{"formula": "short-circuited TiN(111)/wz-Al0.67Sc0.33N(0001)/TiN(111) heterostructure with each electrode terminated by its Ti plane", "case": "8 cation planes thick, ordered alloy with zigzag chains of the rarer cation, rock-salt TiN strained to fit the film, abrupt single-domain model, with 1 N added for each outermost cation at its top interface, polarized toward the top interface", "xc": "RPBE on r²SCAN+rVV10 geometries", "remark": "the same calculation in HSE06 missed its lab check; the electrode is strained by up to 5.6%", "electron barrier (interface that the polarization points away from) [eV]": 0.56, "electron barrier (interface that the polarization points toward) [eV]": 1.83, "hole barrier (interface that the polarization points away from) [eV]": 2.47, "hole barrier (interface that the polarization points toward) [eV]": 1.20}
{"formula": "SiN(CH3)2* + H* → HN(CH3)2* + Si* on an Si-terminated Mo5Si3(110) slab", "xc": "r²SCAN+rVV10//rev-vdW-DF2", "remark": "not checked against measurements", "reaction energy (each species adsorbed separately) [eV]": 0.88}
{"formula": "Ir3Si5", "sg": "P21/c", "xc": "r²SCAN+rVV10//rev-vdW-DF2", "energy of formation [eV per atom]": -0.66}
{"formula": "surface reaction Mo(C2H5)F2_ads → MoF2_ads + C2H5_ads over Mo(110)", "xc": "harmonic transition-state theory on rev-vdW-DF2", "remark": "this method missed its lab check on barriers", "log10 of the forward rate constant in s⁻¹ (200 °C)": 9.0, "log10 of the forward rate constant in s⁻¹ (300 °C)": 9.6, "log10 of the forward rate constant in s⁻¹ (400 °C)": 10.1, "log10 of the backward rate constant in s⁻¹ (300 °C, per site at unit coverages)": 4.0}
{"formula": "Ru (0001), bare", "case": "reaction Hf(OtBu)4 → Hf(OtBu)3* + OtBu* (Hf(OtBu)4 = tetrakis(tert-butoxo)hafnium) at a full inhibitor layer of acetylacetone (enol) (bound by Hacac → C5H7O2* + ½ H2; 2.5 per nm²), A = 1.57 nm², P = 10 Pa", "xc": "transition-state theory on optB88-vdW//r²SCAN+rVV10", "remark": "not checked against measurements; an unconfirmed saddle; the inhibitors move aside, over an unknown barrier; with estimated vibrations", "log10 of the rate constant of the reaction from the adsorbed state in s⁻¹ (250 °C)": -12.1}
{"formula": "A15 Nb3Ga", "sg": "Pm-3n", "case": "r2SCAN structure", "xc": "r²SCAN", "remark": "the lattice has imaginary phonons at 295 K in one or more functionals", "mean Fermi velocity [×10⁵ m/s]": 3.27}
{"formula": "the 180° domain wall on (10-10) in wurtzite BN", "case": "the zigzag inversion boundary IDB*", "xc": "r²SCAN+rVV10", "mean bond length of B (inside a domain) [Å]": 1.563, "mean bond length of B (at the wall) [Å]": 1.556, "mean bond length of B (at the moving wall's transition state) [Å]": 1.545}
{"formula": "gas-phase dissociative ionization e⁻ + Ti(NMe2)(OH) → Ti(OH)⁺ + NMe2 + 2 e⁻", "xc": "ωB97M-V//ωB97X-D3(BJ)", "remark": "not checked against measurements; unsure, as CCSD(T) disagrees", "thermochemical threshold energy at 0 K [eV]": 9.88}
{"formula": "second intermediate in the aqueous cleavage of the Ge-H bond of GeF3-H by HF", "case": "3 further explicit waters, etchant at 1 mol/L, associative path; at this point: adduct", "xc": "ωB97M-V/SMD//B3LYP-D4", "Ge-H Wiberg bond order (bond to the leaving group)": 0.85, "intrinsic atomic orbital charge on the central Ge [e]": 1.59, "intrinsic atomic orbital charge on the leaving H [e]": -0.15, "Ge-O Wiberg bond order (new bond)": 0.30}
{"formula": "interstitial oxygen in amorphous indium gallium oxide (In:Ga = 1:5)", "case": "at a site where it rests at charge 0 as a peroxide ion, with O bonded to Ga at 1.94 Å, Ga at 1.95 Å, and O bonded to Ga at 1.94 Å", "xc": "r²SCAN", "remark": "a learned potential made the glass; not checked against measurements, and a related check on crystals missed; the RPA puts such levels lower in energy; one site in one model; includes a lasting rearrangement of the glass", "transition level below conduction band (0/-2) [eV]": 1.09}
{"formula": "c-Si", "case": "Sc_{Si}, lowest-energy structure taken separately for each charge", "xc": "r²SCAN", "relaxation volume (charge -1, Fermi level at the valence band top) [Å³]": 14.8, "relaxation volume (charge -1, Fermi level at the conduction band bottom) [Å³]": 17.6, "slope of the formation energy with tensile biaxial strain in the (001) plane (charge -1, Fermi level at the valence band top) [meV/%]": -113, "slope of the formation energy with tensile strain under uniaxial stress along [110] (charge -1, Fermi level at the valence band top) [meV/%]": -53}
{"formula": "Al7BN8", "sg": "Cm", "case": "interstitial O, an ordered alloy", "xc": "r²SCAN with HSE06 band edges", "remark": "a lower state may be missing; the guest may have taken a host atom's site", "highest stable charge [e]": 2}